First-principles data

* single Cd atom on free-standing monolayer 1H-MoSe2 with one Se of the top layer substituted by O, binding site reached from above, in-plane periodic sheet, 81 atoms per cell excluding the adatom: HSE06+rVV10 on r²SCAN+rVV10 geometries highest filled level relative to the vacuum (on the atom's side) -5.47 eV, lowest empty level relative to the vacuum (on the atom's side) -3.97 eV
* CH3OH* dissociation to CH2OH* and H* on the Rh(111) surface at a Cp precoverage of 1.9 nm⁻², lateral cell area: 1.57 nm²: r²SCAN+rVV10//rev-vdW-DF2 (remark: the same calculation in rev-vdW-DF2 missed its lab check on clean surfaces' barriers; the slab's lower magnetic state isn't used; it binds differently on the clean surface; the clean surface's cell may differ in width) energy of the transition state less that on the clean surface, both relative to the gas 0.16 eV